{"compound": "isolated Mo adatom on Ta(110) with 25% Pt in the top layer", "method": "transition-state theory on r²SCAN+rVV10", "remark": "not checked against measurements; the added element's arrangement is assumed; the prefactor is assumed, and may be tenfold off", "kex per path, adatom ↔ surface atom (T = 25 °C) [s⁻¹]": 6.4e-10, "kex per path, adatom ↔ surface atom (T = 100 °C) [s⁻¹]": 1.7e-05, "kex per path, adatom ↔ surface atom (T = 250 °C) [s⁻¹]": 1.9, "kex per path, adatom ↔ surface atom (T = 400 °C) [s⁻¹]": 1200}
{"compound": "splitting of adsorbed CH₃NH into adsorbed CH₃N and one hydrogen adatom on the silicon-terminated (101̄1) plane of hexagonal MoSi₂", "method": "rev-vdW-DF2", "remark": "this method missed its lab check", "activation energy from the adsorbed reactant [eV]": 1.21}
{"compound": "brookite TiO2 with 5 Sn for Ti in 8 formula units", "system": "one quasi-random cell, stress-free", "method": "r²SCAN+rVV10", "remark": "this method missed its lab check; these methods wrongly put other TiO2 phases below rutile; the brookite cell's phonons weren't tested", "total energy with respect to the rutile phase [meV per formula unit]": 111.5}
{"compound": "Si(100)-(2×1), with one H on each dimer atom", "system": "surface Si atom (bonded to 3 Si, and to Hf of the adsorbate; 0.1 Å above the adsorbate-free surface's top heavy atom) beside the adsorbed product of the step Si-H* + Hf(OMe)4 → Si-Hf(OMe)3* + MeOH, coverage 0.85 per nm²", "method": "HSE06 ΔSCF on r²SCAN+rVV10 geometries", "remark": "its lab check passed, but had no case like this; the product may have lower forms", "Si 2p3/2 binding energy (referenced to the vacuum level of the adsorbate-free surface, calibrated to one measured line) [eV]": 103.59, "Si 2p3/2 chemical shift referenced to the substrate's own Si 2p3/2 line [eV]": -0.32}